DFT results

RhCo2 in Fd-3m, neutral vacancy on the rhodium sublattice, in the cobalt-rich limit, using a cell of 24 atoms | MACE-MPA-0 (machine-learned potential) | E_f 2.47 eV
Rb2ZnGe in Cmcm, neutral vacancy on the germanium sublattice, 32-atom cell, μ_i = μ_i(pure element) | WC (remark: doubtful: it includes the strain energy of another functional's geometry) | E_f 2.42 eV
MgYPd5P2 in P4/mmm, neutral vacancy on the magnesium sublattice, 36-atom cell, μ_i = μ_i(pure element) | SevenNet-0 (machine-learned potential) | E_f 2.60 eV
CaInAlF6 in P312, neutral hydrogen interstitial, 27-atom cell, μ_i = μ_i(pure element) | DFT-LDA (remark: doubtful: it includes the strain energy of another functional's geometry) | E_f 1.56 eV
Si11C in P-4m2, neutral C interstitial, 48-atom cell, Si-rich | r2SCAN+D3(BJ)-ATM | E_f 1.76 eV
Ca2Ni3CuGa4 in P-4m2, neutral antisite nickel on the gallium sublattice (site 3 of 3), 30-atom cell, μ_i = μ_i(pure element) | PET-OMat-S (machine-learned potential) | E_f 1.03 eV
Pt2Pd5Al in Pbam, neutral vacancy on the aluminum sublattice, 32-atom cell, μ_i = μ_i(pure element) | GGA-PBEsol | E_f 4.09 eV
Zr6PdSn2 in P31m, neutral vacancy on the tin sublattice, 27-atom cell, μ_i = μ_i(pure element) | SevenNet-l3i5 (machine-learned potential) | E_f 2.85 eV